| Crystal | System | Theory | Remark | Mean initial-state O 1s binding-energy shift (relative to the same atoms without the defect) [eV] |
|---|---|---|---|---|
| low-density amorphous InGaZnO$_{4}$ (4.75 g/cm³) | 8 O atoms (those within 4 Å of the defect) at an O vacancy holding one H (charge +1; as H on metal; the missing O was bonded to 2 Ga and 1 Zn; nearest metals Ga at 1.7 Å, Ga at 1.9 Å, Zn at 2.3 Å, Ga at 3.6 Å and In at 3.8 Å) | DFT-r2SCAN | not checked against measurements; a learned potential made the glass; without the cell's charged background, about 0.2 eV higher per unit of positive charge | 0.30 |